Within DFT (PBE), orthorhombic titanium palladium silicide (TiPdSi2) (Pmc2_1) (ε_[001] = -3.6%, uniaxial) is found to have a density of states within about 0.2 eV of the Fermi level of 0.421 states/eV per atom, an energy relative to the unstrained cell of 5.274 meV/atom and a uniaxial stress, positive in tension of -3.263 GPa. orthorhombic PbVCSn (Pmm2) was studied in DFT (PBE), where its formation energy equals 0.60 eV per atom. tetragonal Na4AsBr (I4/mmm) (-3% (001) biaxial strain, out-of-plane dimension fixed) was studied in DFT-LDA, where its lowest optical phonon at the zone centre (negative if imaginary) equals -33.84 cm⁻¹. Within DFT (PBEsol), orthorhombic intermetallic CdGa9 (Amm2) (under 2.5 GPa pressure) is found to have a density of states within about 0.2 eV of the Fermi level of 0.373 states/eV per atom.